Computed values

crystal  symmetry  case  method  remark  result
Al3Li  Pm-3m  Li_Al center  RPBE + dilute-defect thermodynamics with r²SCAN vibrations  not checked against measurements  log10 of the equilibrium defect site fraction (per lattice site) at 400 °C, on-stoichiometry -2.1; log10 of the equilibrium defect concentration per lattice site at 400 °C with 0.2 at.% excess Al -2.1; log10 of the equilibrium defect concentration per lattice site at 400 °C with 0.2 at.% excess Li -2.0
Al2La  Fd-3m  La_Al center  PBEsol + dilute-defect thermodynamics with r²SCAN vibrations  not checked against measurements  log10 of the equilibrium defect site fraction (per lattice site) at 400 °C, on-stoichiometry -12.9; log10 of the equilibrium defect concentration per lattice site at 400 °C with 0.2 at.% excess Al -21.4; log10 of the equilibrium defect concentration per lattice site at 400 °C with 0.2 at.% excess La -2.7